First-principles data

Crystal	Space group	Case	experiment	Functional	Remark	Result
the aqueous equilibrium [MoO3(C2H3O2)]⁻ + H2O ⇌ [MoO3(C2H3O2)(OH)]²⁻ + H⁺	-	ligand, in any protonation state: acetate	-	LC-ωPBE-D3(BJ)/SMD//B3LYP-D4 with no outer waters and a literature proton hydration energy	the same calculation in ωB97M-V/SMD missed its lab check; the method's mean absolute error on like measurements is 4.1 log units	pKa value at 25 °C 12.9
antipolar orthorhombic (Pbca) ZrO2	-	clamped to the polar phase's (001) plane at +1% biaxial strain, in its own lowest orientation	-	DFT (r2SCAN)	not checked against measurements	theoretical band gap Eg 4.3 eV
an extra Cu atom in amorphous MgAl2O4	-	charge -1, Fermi level at mid-gap, mean over cells' lowest sites	-	DD-PBE0 on r2SCAN geometries	not checked against measurements; a learned potential made the glass	solution energy referenced to the isolated Cu atom 1.60 eV
underdense amorphous InGaZnO4 of density 4.75 g/cm³	-	O atom (bonded to 1 In, 1 Ga and 2 Zn at 1.88 to 2.29 Å), defect-free, melt-quenched sample 1	-	LAK on r2SCAN geometries	such values missed their lab check; a learned potential made the glass	¹⁷O C_Q -3.16 MHz
gaseous ZrF2Cl2	-	name: dichlorodifluorozirconium	-	ωB97M-V//ωB97X-D3(BJ)	not checked against measurements	IE_ad 11.39 eV; EA_v 0.32 eV; adiabatic electron affinity 1.20 eV; vertical electron detachment energy of the anion 2.16 eV
SiBrCl_ads → SiBr_ads + Cl_ads on silicon-terminated Mo3Si(110)	-	-	-	rev-vdW-DF2	this method missed its lab check	transition-state energy relative to the adsorbed reactant 0.45 eV
zinc-blende SiGe	F-43m	Os_Si, chemically ordered alloy, most stable configuration at every charge state	-	DD-r2SCAN	the same atoms are lower as another defect; not checked against measurements	elastic dipole P at charge 0, with Pij = P δij (positive for expansion of the host) 0.2 eV
V adatom on freestanding h-BN (monolayer) with a four-atom pore, made by removing one N and its three neighbours, with each of the 6 rim atoms capped by a single H	-	-	-	RPBE on r2SCAN+rVV10 geometries	the same calculation in r2SCAN+rVV10 missed its lab check	adsorption energy at the most stable site, relative to the isolated atom (positive = bound) 0.31 eV; saddle-point energy for passing through, measured from the free-atom limit 0.69 eV; energy at the most stable site relative to an adatom on the pristine sheet -0.03 eV; energy change from an adatom on the pristine sheet to the transition state for crossing the sheet 0.97 eV
gaseous YOF	-	name: fluorooxoyttrium	-	binary-encounter-Bethe (BEB) theory on Hartree-Fock orbitals with an ωB97M-V threshold	not checked against measurements; Hartree-Fock's electronic state may differ from DFT's	peak electron-impact total ionization cross section (TICS) 8.05 Å²; peak position of the electron-impact ionization cross section 84 eV
gas-phase dissociative ionization e⁻ + SbH2(NMe2) → SbH2 + NMe2⁺ + 2 e⁻	-	-	-	r2SCAN-D4//ωB97X-D3(BJ)	not checked against measurements; a ground state's spin is unsure; the ion is taken intact, though it has a lower isomer	reaction threshold energy from thermochemistry at 0 K 10.40 eV
gas-phase reaction SeH(OtBu) → SeH + OtBu	-	-	-	r2SCAN-D4//PBE0-D3(BJ)	not checked against measurements	reaction enthalpy for bond cleavage at 298 K 202.2 kJ/mol
formation of [Cr(C2H3N3)(H2O)5]³⁺ from [Cr(H2O)6]³⁺ and C2H3N3 in water with loss of H2O	-	ligand, in any protonation state: 1,2,4-triazole	-	r2SCAN-D4/SMD//B3LYP-D4 with 12 explicit outer waters	the same calculation in ωB97M-V/SMD missed its lab check; the method's mean absolute error on like measurements is 1.9 log units	decadic logarithm of the complexation constant at 25 °C 3.7
gas-phase dissociative ionization e⁻ + HfCl3(OPh) → HfCl3 + OPh⁺ + 2 e⁻	-	-	-	ωB97M-V//ωB97X-D3(BJ)	not checked against measurements	reaction threshold energy from thermochemistry at 0 K 13.15 eV
amorphous Ga-Zn oxide (Ga:Zn = 1:1)	-	Ga atom (bonded to 4 O; to 5 O without the defect; 3.67 Å from the defect) at interstitial H (charge +1; as a hydroxyl; nearest metals Zn at 2.4 Å, Zn at 2.4 Å, Zn at 2.5 Å, Ga at 2.6 Å and Ga at 2.7 Å)	-	DFT (r2SCAN)	such values missed their lab check; a learned potential made the glass; includes a lasting rearrangement of the glass	⁷¹Ga QCC (C_Q) 10.9 MHz; η (EFG) 0.77
cubic gallium monophosphide	-	Va_Ga, charge 0, spin 3/2, about Td symmetry, nucleus: P with 3 Ga at 2.36 Å, with the most spin, mean of 4 alike	-	hybrid DFT (HSE06)	the isotropic part lacks core polarization	isotropic ³¹P hyperfine coupling constant 160 MHz; ³¹P dipolar HFC A_dip (A∥ = A_iso + 2A_dip) 58.8 MHz
carborundum (SiC)	P6_3mc	mode I cleavage on (01-12), 4H crystal, C/C termination, one atomic plane divided between the two sides	-	DFT (r2SCAN)	-	longitudinal elastic constant normal to the plane 485 GPa
clean Ir(111)	-	Cl atom (bonded to B) of intact adsorbed BCl3, coverage = 0.98/nm2	-	r2SCAN ΔSCF on r2SCAN+rVV10 geometries	not checked against measurements; at best metastable, as a reacted form is lower	Cl 2p3/2 core-electron binding energy shift (ΔCEBE) relative to Cl bound to B in an isolated BCl3 molecule once the adsorbate-free substrate's work function is added -2.84 eV; initial-state component of the Cl 2p3/2 binding energy shift with respect to Cl bound to B in gaseous BCl3, vacuum-referenced by adding the adsorbate-free surface's work function -0.48 eV; Cl 2p3/2 core-level shift minus its initial-state part, both relative to Cl bonded to B in gas-phase BCl3 and with the adsorbate-free surface work function added -2.36 eV
amorphous In-Ga-Zn oxide (In:Ga:Zn = 3:1:2)	-	In atom (bonded to 5 O; 2.60 Å from the defect) at interstitial H (charge -1; as a hydroxyl; nearest metals Zn at 2.4 Å, Zn at 2.4 Å, Zn at 2.6 Å, In at 2.6 Å and In at 2.7 Å)	-	DFT (r2SCAN)	such values missed their lab check, which had only other elements; a learned potential made the glass; it may ionize in a larger cell; metals trap two of the electrons, and in HSE06 such forms are almost never as stable as charge +1	¹¹⁵In quadrupolar coupling constant C_Q 164 MHz; η (EFG) 0.39
AlTa4C3 MAX phase	-	r2SCAN-optimized geometry	-	r2SCAN + Boltzmann transport with a constant mean free path	this method missed its lab check	295 K Hall concentration (unsigned, from the mean Hall coefficient) 1.00 ×10²² cm⁻³; ratio of Hall mobility to mean free path (in nm) at 295 K 3.56 cm²/Vs
rutile-type TiO2 with 2 substitutional La on the Ti sublattice and 1 vacancy on the O sublattice per 8-formula-unit cell	-	minimum-energy arrangement among those tried, (110) film, biaxial in-plane strain = 0%, P1, ideal rutile coordinate system with a ≤ b, monodomain, strain clamped, T = 0 K	-	r2SCAN+rVV10 with PBEsol's Born charges and ε∞	this method missed its lab check; the rutile cell is partly reconstructed; for one orientation of the dopants; undoped rutile TiO2 comes out much too soft	min. principal dielectric constant (static) 13.7; second-largest eigenvalue of the total (electronic + ionic) dielectric tensor 25.5; maximum principal static relative permittivity 32.0
a-InGaZnO (In:Ga:Zn = 2:2:1)	-	Ga atom (bonded to 5 O at 1.85 to 2.12 Å), defect-free, melt-quenched sample 4	-	DFT (r2SCAN)	such values missed their lab check; a learned potential made the glass	⁷¹Ga QCC (C_Q) -13.8 MHz; η (EFG) 0.73
zirconium disilicide (ZrSi2)	Cmcm	(010) facet, outer planes as cut: Si/Zr/Si2/Zr at depths of 0.0/0.8/2.9/5.0 Å, axes: 3.7 × 14.8 × 3.7 Å	ZrSi2 (Cmcm): work function = 3.95 eV	r2SCAN+rVV10//rev-vdW-DF2	not checked against measurements	electron work function 4.3 eV
the aqueous equilibrium [VO2(OH)2]⁻ + C2H4O2 ⇌ [VO2(C2H3O2)(OH)]⁻ + H2O	-	ligand, in any protonation state: acetate	-	PBE0-D3(BJ)/SMD//B3LYP-D4 with no outer waters	not checked against measurements, and ωB97M-V/SMD's mean absolute error on binding constants is 8.1 log units	log K value for the reaction at 25 °C -0.1
a-InGaZnO (In:Ga:Zn = 4:1:1)	-	O atom (neighbours Zn at 1.92 Å (which has 5 O), In at 2.00 Å (5 O), In at 2.06 Å (6 O)), non-defective cell, melt-quench realization 2, spectrum broadened by 1 eV, photon energies calibrated using the experimental ZnO peak	-	r2SCAN with a full core hole	such values missed their lab check; a learned potential made the glass	oxygen K-edge XAS onset (0.25 Mb cross-section threshold) 531.51 eV; O K-edge absorption centroid position in the 528–548 eV window 538.79 eV; location of the 1st of 3 maxima in the O K-edge absorption cross-section 533.0 eV; energy position of oxygen K-edge XANES peak 2 of 3 535.7 eV; energy of the 3rd of 3 peaks in the O K-edge XAS spectrum 544.2 eV
the gas-phase ion-pair formation e⁻ + BHI → BH⁺ + I⁻ + e⁻	-	-	-	ωB97M-V//ωB97X-D3(BJ)	not checked against measurements	reaction threshold energy from thermochemistry at 0 K 9.48 eV
amorphous In-Zn-O with In:Zn = 2:1	-	O atom (bonded to 4 In; 3.12 Å from the defect) at an O vacancy holding two H (charge 0; as two H on metals; the missing O was bonded to 4 In; nearest metals In at 2.1 Å, In at 2.2 Å, In at 2.7 Å, In at 3.0 Å and In at 3.5 Å)	-	HSE06 on r2SCAN geometries	such values missed their lab check; a learned potential made the glass; the structure isn't a minimum in HSE06	¹⁷O C_Q 1.95 MHz
an isolated pair of neutral Cl and Hg atoms	-	lowest electronic state found, spin-unrestricted	-	scalar-relativistic r2SCAN	-	⟨S²⟩ at 0.3 Å 0.75; ⟨S²⟩ at 0.35 Å 3.75; ⟨S²⟩ at 0.4 Å 3.76; ⟨S²⟩ at 0.45 Å 0.76; ⟨S²⟩ at 0.5 Å 0.76; ⟨S²⟩ at 0.6 Å 0.75
alpha-aluminum(III) oxide	R-3c	C_Al, charge +2, spin 1/2, about C1 symmetry, nucleus: O with 3 Al at 1.86 to 2.02 Å, with the most spin	-	DD-PBE0 on HSE06 geometries	-	isotropic ¹⁷O hyperfine constant A_iso -58.4 MHz; oxygen-17 anisotropic hyperfine constant b, defined by A∥ = a + 2b -125 MHz; eQV_zz/h at the ¹⁷O nucleus -13.3 MHz; Voronoi spin population of the atom 0.809 electrons
clean p(2×2)-reconstructed Si(100) surface with asymmetric dimers	-	band of the N-C stretch of CH3 bonded to N (mixed with the rock of CH3 bonded to N; N-C stretch of CH2 bonded to C and N; the higher in wavenumber of 2 such; one mode per cell) at the reacting site after the step Hf(NEtMe)4 → Hf(NEtMe)3* + NEtMe*, in-plane cell area of 1.2 nm²	-	rev-vdW-DF2	not checked against measurements; the product may have lower forms	IR intensity per cell with the field normal to the surface 5.6 km/mol
reaction Al(C2H5)2(Cp)* → Al(C2H5)2* + (Cp)* on Al/Ni-terminated NiAl(110)	-	-	-	rev-vdW-DF2	this method puts whole depositions too far uphill	reaction energy E_rxn, non-interacting separate adsorbates -0.29 eV
clean Mo(110)	-	reaction [O]* + Mo(CO)6 → [O]Mo(CO)5* + CO at a full inhibitor layer of CF3COOH (bound by CF3COOH → C2OF3* + O* + ½ H2; 3.9 per nm²), less one molecule per cell,, cell footprint 1.54 nm², gas pressure set to 10 Pa	-	transition-state theory on optB88-vdW//r2SCAN+rVV10	not checked against measurements; no saddle was found; the products lie above the transition state; with estimated vibrations	log10 of the reactive uptake coefficient at 250 °C -8.2
gas-phase reaction B(NH2)(NMe2)2 → B(NMe2)2 + NH2	-	-	-	PBE0-D3(BJ)	-	interatomic distance from boron to the nitrogen atom of the leaving ligand in the reactant 1.427 Å; total Wiberg-Mayer bond order to the dissociating ligand 1.17; relaxed bond stiffness (inverse compliance) of the bond being cleaved 550 N/m; q_Bader(leaving ligand) in the reactant -0.75 e; electronic dissociation energy to unrelaxed fragments 537 kJ/mol